Simulation summary

According to DFT-r2SCAN, the (11-20) surface of wurtzite InP (space group P63mc) (4.2 Å film) has an ionization potential (IP) of 5.79 eV. When InP (phase not stated) is measured, the ionisation energy is 5.69 eV (photothreshold).